Q: What does RPBE//r2SCAN+rVV10 give for the reaction O(surface) + 1/2 S2(g) → S(surface) + 1/2 O2(g) on rearranged form of bare monoclinic HfO2(001), after replacing 8.5 O per nm² by S (1.05 nm² surface cell) (remark: not checked against measurements; a rebuilt layer, which a real surface needn't reach)?
A: The mean ΔE_rxn from zero up to this coverage is 1.99 eV.

Task: estimate the r2SCAN+rVV10 result for the reaction H(surface) + 1/2 Br2(g) → Br(surface) + 1/2 H2(g) on H-terminated Si(111) (one H per top Si atom) with 7.8 H per nm² replaced by Br (1.15 nm² surface cell) (remark: this method missed its lab check on metals).
Answer: mean ΔE_rxn from zero up to this coverage -1.37 eV

Q: What does r2SCAN+rVV10 give for the reaction 1/2 O2(g) → O(surface) on initially bare Al(100), after adsorbing 25.1 O per nm² (1.27 nm² cell) (remark: this method missed its lab check; a rebuilt layer, which a real surface needn't reach)?
A: The mean ΔE_rxn from zero up to this coverage is -5.24 eV and the average reaction energy from 18.9 per nm² to this coverage is -5.49 eV.